Computed values

[DFT-PBEsol] HfZr6In (P-6m2), neutral Ne interstitial, 24-atom cell, from the pure elements: E_f = 4.38 eV
[DFT-PBEsol] GeSi8C (Imm2), neutral silicon-site vacancy (site 2 of 8), cell size N_atoms = 50: N(E) within ~0.4 eV of EF = 0.085 states/eV per atom
[SevenNet-l3i5 (machine-learned potential)] ordered Ta0.5Nb0.5MoCo5Al (Imm2): highest Γ-point phonon frequency of the simulation cell = 347.7 1/cm, ΔE_mix vs. Amm2 TaMoCo5Al and Amm2 NbMoCo5Al = 0.749 meV/atom
[DFT-PBEsol] Au4GeO4 (P42/n): elastic stiffness constant C44 = 6.12 GPa, highest Γ-point phonon frequency of the simulation cell = 702.2 1/cm, Poisson's ratio (Hill) = 0.455, polycrystalline P-wave velocity = 2.922 km s⁻¹
[DFT (LDA)] Cs2PdS2(010) slab (Immm), 7.4 Å thin film: electron affinity (EA) = 2.30 eV
[DFT (LDA)] LaYCo2 (C2), iridium substitutional on cobalt (site 1 of 2), 1 of 14 replaced (remark: doubtful: it includes the strain energy of another functional's geometry): substitution energy = -1.16 eV
[N12] Ru3Rh2Co5 (P3m1): N(E) within ~0.4 eV of EF = 1.328 states/eV per atom, spin polarisation near the Fermi level = -7.48 %, highest spin moment of any atom = 1.651 μ_B
[DFT-r2SCAN] Na2AgCl3(100) slab (I4/mmm), 7.8 Å thin film: E_vac − E_VBM = 5.44 eV